First-principles data

Compound  System  Method  Lowest Wiberg bond order from Ta to the ligand's carbonyl O  Highest Wiberg bond order from Ta to the ligand's carbonyl O  Wiberg bond order from Ta to oxo  Wiberg bond order from Ta to hydroxide
[TaO(C5H7O2)2(OH)]⁰(aq)  distorted octahedral, singlet, ligand bound by 4 carbonyl O; ligand, in any protonation state: acetylacetonate  ωB97M-V/SMD//B3LYP-D4 with no outer waters  0.30  0.59  1.70  0.88